First-principles data

OFR2 gives Re substituting for Ru in B2 RuAl (space group Pm-3m) (1 in 16) (remark: doubtful: it includes the strain energy of another functional's geometry) a substitution energy E_sub of 1.24 eV.
GGA-PBEsol predicts that substitutional silicon on the nitrogen site (Si_N) (3-fold site) in N6 Sr1 (space group Fddd) (substituted fraction x = 1/36) has a total magnetic moment per cell of 1 μB and a highest spin moment of any atom of 0.186 μB.
HISS predicts that the (100) surface of Pt5NiGeSi2 (space group I-4m2) (7.8 Å film) has a WF of 5.08 eV.
HSE06+D3(BJ) predicts that Al1 Ga2 In5 Se6 Te2 (space group Pm) (remark: doubtful: it includes the strain energy of another functional's geometry) has an In₃GaTeSe₃–Al₃GaTeSe₃ mixing energy (R3m endmembers as reference) of -2.508 meV per atom.
HSE predicts that a (001)-oriented surface of Au4 Bi3 Sn2 (space group C2/m) (8.1 Å slab) has a calculated energy band gap of 0.00 eV.
GLLB-SC gives a 2D slab of S3 Sb4 Se3 (space group Pmc2₁) (1L nanosheet) an orientationally averaged effective hole mass (harmonic average) of 0.361 m₀.
r²SCAN predicts that Cd2 Ga9 La3 Zn1 (space group F222) has a DOS within ~0.4 eV of E_F of 0.292 states/eV per atom and a LaZnGa₃–LaCdGa₃ mixing energy (I4̄m2 endmembers as reference) of 1.105 meV per atom.
GGA-PBEsol predicts that a (100)-oriented surface of Ga4 La1 Sc2 (space group Immm) (8.1 Å slab) has a WF of 3.75 eV.
r2SCAN+rVV10 predicts that Ni substituting for Co in CoPtF6 (space group R-3) (1 in 4) has a total magnetic moment per cell of 11 μB and a highest spin moment of any atom of 2.685 μB.
GGA-PBEsol gives the neutral sulfur vacancy (V_S) in Au1 C2 Hf4 S1 (space group P6̄m2) (supercell of 32 atoms) a mean radial displacement of the defect's first coordination shell (positive outward) of -0.014 Å and a greatest distance moved by any host atom of 0.046 Å.
r²SCAN gives the (11-20) surface of Co3Zn (space group R-3m) (6.3 Å film) a magnetization M of 1.35 Bohr magnetons per atom.
DFT-LDA predicts that a (100)-oriented surface of S4 Se1 Sr5 (space group C2/m) (6.1 Å slab) has an EA of 2.53 eV.